compound & symmetry & system & method & remark & result \\
\hline
amorphous Ga2O3 & - & O atom (bonded to 3 Ga at 1.85 to 1.91 Å) (the higher in coupling of 2 such), defect-free, quenched sample 6 & LAK on r2SCAN geometries & such values missed their lab check; a learned potential made the glass & nuclear quadrupole coupling constant C_Q of ¹⁷O 6.19 MHz \\
orthorhombic AlCu$_3$ & Pmmn & vacancy–carbon complex (V$_{Al}$–C$_{i}$), cell chosen so that a < b & r2SCAN meta-GGA & only metastable, as the same atoms are lower as a pair; another form has nearly the same energy & point-defect relaxation volume from a 192-site supercell calculation 1.0 Å³; distance from the point-defect atom to the closest copper atom 1.89 Å; offset of the C atom from the centre of the vacant lattice site 1.53 Å; Bader charge of the C defect atom -0.92 e \\
CH$_3$OH* → CH$_3$O* + H* over the clean Al-terminated D023-ZrAl$_3$(110) surface & - & - & harmonic transition-state theory on rev-vdW-DF2 & this method missed its lab check on barriers & log10 k$_{fwd}$ (s⁻¹) at 200 °C 10.0; log10 k$_{fwd}$ (s⁻¹) at 300 °C 10.5; log10 k$_{fwd}$ (s⁻¹) at 400 °C 10.9; log10 of the reverse rate coefficient in s⁻¹ per surface site at 300 °C, for unit coverages of the reacting species -1.6; base-10 logarithm of the reactive sticking coefficient at 300 °C -0.1 \\
protonolysis reaction RuH(O)F$_3$(g) + H$_2$(g) → RuH$_2$(O)F$_2$(g) + HF(g) & - & - & ωB97X-D3(BJ) & - & newly formed H–F bond distance in product 2 0.93 Å; MBO of the newly formed H–F bond in product 2 0.97 \\